According to vdW-DF-cx, the (110) surface plane of NaAlF₄ (Cmcm) (10.6 Å film) has a computed band gap of 6.27 eV. At the HISS+SOC level, the (010) surface plane of double perovskite Sr₂YSbO₆ (8.8 Å film) shows a computed band gap of 4.60 eV. According to HSE, PbGe₄S₂Te₃ (Cm) has a computed band gap of 0.77 eV. According to HSE, the (11-20) surface plane of Zr₄ZnInC₂ (P-6m2) (5.0 Å film) has a computed band gap of 0.00 eV. According to rVV10, a 2D slab of MoReS₃Se (P2/m) (3 layers) has a computed band gap of 0.00 eV. At the optB88-vdW level, the (010) surface of LiC2HO2 (P-1) (9.4 Å film) shows a computed band gap of 3.02 eV. At the r²SCAN level, the (100) surface plane of SrAuP (Cmc2₁) (12.0 Å film) shows a computed band gap of 0.74 eV. According to HSE, the (10-10) surface plane of ZrIrAs (P-62m) (17.0 Å film) has a computed band gap of 0.00 eV. At the HSE level, the (111) surface plane of UN₂ (Fm-3m) (18.1 Å film) shows a computed band gap of 1.55 eV. At the HSE level, the (110) surface plane of Sc₅Ni₄Zn (P4/mmm) (8.9 Å film) shows a computed band gap of 0.00 eV. At the r²SCAN level, the (10-10) surface of TiMn2O6 (P-31m) (12.4 Å film) (remark: not the ground state) shows a computed band gap of 0.46 eV. According to r²SCAN, the (111) surface plane of Zr₆In₂N (Fm-3m) (15.4 Å film) has a computed band gap of 0.00 eV. According to HSE, the (11-20) surface plane of TiIr₂RhAl₄ (R-3m) (6.4 Å film) (remark: not the ground state) has a computed band gap of 0.00 eV. According to r²SCAN, the (001) surface plane of Au₂Ga₅ (C2/c) (7.4 Å film) has a computed band gap of 0.00 eV. At the HSE level, TaWCo₆ (Pmm2) shows a computed band gap of 0.00 eV. Experimentally, bulk NbPt (phase not stated) has a band gap of 0 eV (a metal, no gap). At the GAM level, the (100) surface of NbPt (Pmma) (9.2 Å film) shows a computed band gap of 0.00 eV.